Simulation summary

DFT (r2SCAN) run on Ag₁₃In₅ (Pm) finished: bulk resistivity times mean free path along the axis where the product is largest = 16.2 ×10⁻¹⁶ Ω m²
DFT (r2SCAN) run on Ta3Nb6Mo (P21/m) finished: first-neighbor distance r(Nb–Mo) = 2.77 Å, nearest-neighbour spacing d(Nb–Nb) = 2.79 Å, first-neighbor distance r(Ta–Nb) = 2.82 Å
DFT (r2SCAN) run on MgPtCu₂ (P4/mmm) finished: calculated electronic band gap Eg with SOC included = 0.00 eV
DFT (r2SCAN) run on Ca2ScTcO6 (P21/c) finished: mean Bader effective charge QB of Ca = 1.60 e, mean Bader effective charge QB of Sc = 2.08 e, mean Bader effective charge QB of Tc = 2.34 e, mean Bader effective charge QB of O = -1.27 e